At the HSE06 level, BeO2 (space group Pa-3) (-1% biaxial strain in the (001) plane) shows a theoretical bandgap of 6.55 eV.
According to revTPSS, TaRhP (space group No. 189) has a theoretical bandgap of 0.00 eV. As measured, TaRhP (C37 (Co2Si type), Pnma) has a band gap of 0 eV (a metal, no gap).
According to QSGW, SnSiO$_4$ (space group No. 65) (-4.5% (001) biaxial strain, out-of-plane dimension fixed) has a theoretical bandgap of 7.11 eV.
At the HSE06+D3(BJ) level, SnVS4 (space group P2/m) (remark: doubtful: the cell isn't fully relaxed) shows a theoretical bandgap of 0.00 eV.